With r2SCAN+rVV10, we obtain for tetragonal KNiPS₄ (space group P4₂/mnm, no. 136) a mean on site force constant (K) of 27 N/m, a mean on site force constant (Ni) of 211 N/m, a mean on site force constant (P) of 391 N/m and a mean on site force constant (S) of 165 N/m.
With r²SCAN, we obtain for CaScS2F (space group P4/nmm) a mean on site force constant (Ca) of 112 N/m, a mean on site force constant (Sc) of 132 N/m, a mean on site force constant (S) of 107 N/m and a mean on site force constant (F) of 102 N/m.
Calculations on NiTi3S6 (space group R-3) with r²SCAN yield a mean on site force constant (Ni) of 66 N/m, a mean on site force constant (Ti) of 131 N/m and a mean on site force constant (S) of 145 N/m.
Calculations on half-Heusler NbCoGe with r²SCAN yield a mean on site force constant (Nb) of 254 N/m, a mean on site force constant (Co) of 230 N/m and a mean on site force constant (Ge) of 189 N/m.
With r²SCAN, we obtain for rhombohedral LiDyS₂ (space group R3̄m, no. 166) a mean on site force constant (Li) of 16 N/m, a mean on site force constant (Dy) of 150 N/m and a mean on site force constant (S) of 104 N/m.
With r2SCAN+rVV10, we obtain for CdPtCl6 (space group P-31c) a mean on site force constant (Cd) of 97 N/m, a mean on site force constant (Pt) of 432 N/m and a mean on site force constant (Cl) of 105 N/m.
Calculations on K2CoSe2 (space group Ibam) with r2SCAN+rVV10 yield a mean on site force constant (K) of 32 N/m, a mean on site force constant (Co) of 113 N/m and a mean on site force constant (Se) of 85 N/m.
Calculations on AsP3 (space group Pm) with r2SCAN+rVV10 yield a mean on site force constant (As) of 129 N/m and a mean on site force constant (P) of 138 N/m.